DFT results

Al2BiSbO8 (Cmmm), (010) surface, 9.8 Å film by r2SCAN meta-GGA → surface energy γ 0.89 J m⁻²
Y₃BiTe₂ (#12), (010) surface, film thickness 13.0 Å by r2SCAN meta-GGA → average nearest-neighbor distance 3.070 Å, separation of the film's two opposite outermost atomic planes 11.29 Å, minimum atomic pair distance r_min 2.986 Å
Ag₅Ga₄ (#139), (110) surface, film thickness 14.0 Å by HSE06 hybrid DFT → work function 4.32 eV
LiO (Pnma), (010) surface, 9.8 Å film by HSE12s → electron affinity (EA) 1.85 eV
Ca4LuB3O10 (Cm), neutral B vacancy (site 2 of 2), 36-atom cell by HSE06 hybrid DFT → computed largest gap near E_F 2.957 eV, computed energy separation between the highest filled and lowest empty states 2.358 eV, net spin magnetization integrated over the cell 1 μB, highest spin magnetic moment among all atomic sites 0.567 μB
Y₂RhSi₂ (#12) by EV93 → electronic density of states near the Fermi level (within about 0.2 eV) 0.650 states/eV per atom
FeIr2Pt (I-4m2), (100) surface, 7.6 Å film by MS-PBEl → magnetization M 0.92 μ_B/atom
Sr₃MgN (#221), O_N defect, 1-in-8 replacement by HISS → electronic density of states near the Fermi level (within about 0.4 eV) 0.576 states/eV per atom
Cu₂HfSe₃ (#11), two-dimensional structure, 1L by r²SCAN+D3(BJ)-ATM → cleavage energy 0.29 J m⁻²
HfCuAl₅ (#123), Zn_Cu defect, 1-in-4 replacement by r2SCAN meta-GGA → substitution energy E_sub 1.14 eV
Sr₂PbC₃O₉ (#5) by AM05 (remark: doubtful: it includes the strain energy of another functional's geometry) → ΔH_f -2.00 eV/atom
Sc₄CrCuC₄ (#8) by SG4 (remark: doubtful: the average over energy may be far from the value at the Fermi level itself, and can even change the other way) → electronic density of states near the Fermi level (within about 0.4 eV) 0.439 states/eV per atom
CaH4O2Br2 (C2/m) by MN15-L → energy at which optical absorption first reaches 10 per micrometre 5.309 eV, reflectance (589 nm) 5.972 %, 589 nm refractive index 1.647, extinction coefficient k at 589 nm 0.000, 193 nm refractive index 2.123, extinction coefficient k at 193 nm 0.328
V₂Ru₃Ir₃ (#187) by r2SCAN meta-GGA → electronic density of states near the Fermi level (within about 0.4 eV) 1.013 states/eV per atom
Al2AsBi (I-42d), (110) surface, 4.3 Å film by DFT (PBEsol) → ionization potential (IP) 5.10 eV
PtNi5Al6 (P4/mmm) by vdW-DF-cx → electronic density of states near the Fermi level (within about 0.4 eV) 0.411 states/eV per atom